DFT results

gaseous Hf(NH2), name: amidohafnium by PBE0-D3(BJ)//ωB97X-D3(BJ) (remark: not checked against measurements) → vertical ionisation energy (VIE) 6.36 eV, adiabatic ionisation potential (AIP) 6.25 eV